With DFT (PBE), we obtain for Sn5GeN8 (Pm) (remark: doubtful: it includes the strain energy of another functional's geometry) a mixing energy relative to Sn<sub>3</sub>N<sub>4</sub> and Ge<sub>3</sub>N<sub>4</sub> in the P63/m structure of 24.70 meV/atom.
With DFT-LDA, we obtain for Ge<sub>5</sub>N<sub>8</sub>Sn (Pm) (remark: doubtful: it includes the strain energy of another functional's geometry) a mixing energy relative to Sn<sub>3</sub>N<sub>4</sub> and Ge<sub>3</sub>N<sub>4</sub> in the P63/m structure of 39.07 meV/atom.
With MS2, we obtain for SnGe2N4 (P21/m) (remark: doubtful: it includes the strain energy of another functional's geometry) a mixing energy relative to Sn<sub>3</sub>N<sub>4</sub> and Ge<sub>3</sub>N<sub>4</sub> in the P63/m structure of 31.26 meV/atom.